First-principles data

As measured, Fe3Si (Fm-3m) has an ordered moment of 2.15 μB (Cu2MnAl type, for Fe, Fe II site).
Task: estimate the r2SCAN result for Fe3Si in #225.
Answer: highest spin moment of any atom 2.610 μ_B

Q: What does LDA give for FeC4O4 in Ibam?
A: The calculated band gap is 2.11 eV.

Task: estimate the HSE12s result for Fe4Co5 in I4/mmm.
Answer: net spin moment 2.50 μB per atom

Q: What does r2SCAN+rVV10 give for W2MoSe3Te3 in #156?
A: The D(E) averaged from about 0.2 eV below to about 0.2 eV above E_F is 0.338 states/eV per atom.